Computed values

Formula	Symmetry	System	Method	Remark	Result
cubic ordered Mg0.75Cd0.25Te	P-43m	-	AM05	-	cell volume per atom 34.0 A^3/atom
rhombohedral CuCrSi2Te6	R3	-	DFT-r2SCAN	doubtful: it includes the strain energy of another functional's geometry	formation enthalpy -0.14 eV atom⁻¹
tetragonal ordered Hf0.5Ti0.5Sn	P4/mmm	keeping the HfTiAl2 lattice	DFT-PBEsol	-	DOS within ~0.2 eV of E_F 0.495 states/eV per atom; average Fermi velocity 5.239 10⁵ m/s; directionally averaged bare plasma frequency 5.399 eV; intraband plasma frequency ω_p (E ∥ ab) 5.357 eV; unscreened plasma frequency along c 5.480 eV; bulk resistivity × MFP, directional mean 11.67 10⁻¹⁶ Ω m²
triclinic GaLiGeSeS3	P1	-	DFT-PBEsol	-	θ_D from elastic constants 251.9 K
monoclinic Pb2SrBr5Cl	Cm	-	PBEsol+D3(BJ)	doubtful	hole effective mass (harmonic mean over directions) 2.694 m_e
trigonal Sr2SeI2	P-3m1	-	rVV10	-	elastic stiffness coefficient c13 13.38 GPa; elastic stiffness coefficient c33 29.47 GPa; elastic stiffness coefficient c44 8.58 GPa; Poisson's ratio (Voigt–Reuss–Hill average) 0.285
AlP3	R-3m	-	PET-MAD-S 1.6 (machine-learned potential)	-	bulk modulus B_0 81 GPa
rhombohedral In4N2PAs	R3m	-	DFT-PBEsol	-	formation enthalpy 0.11 eV atom⁻¹